{"formula": "vacancy-ordered double perovskite cesium tellurium bromide", "sg": "Fm-3m, cubic", "xc": "r²SCAN+rVV10", "calculated Kane energy at the minimum direct band gap [eV]": 1.68, "calculated energy of the absorption threshold above the fundamental gap [eV]": 0.28}
{"formula": "CaInBr3", "sg": "Cmcm, orthorhombic", "xc": "r²SCAN+rVV10", "calculated Kane energy at the minimum direct band gap [eV]": 1.79}
{"formula": "GaTeCl", "sg": "Pnnm, orthorhombic", "xc": "r²SCAN+rVV10", "calculated Kane energy at the minimum direct band gap [eV]": 6.39}
{"formula": "K2Al2Sb2O7", "sg": "P-3m1, trigonal", "xc": "DFT-r2SCAN", "calculated Kane energy at the minimum direct band gap [eV]": 1.51}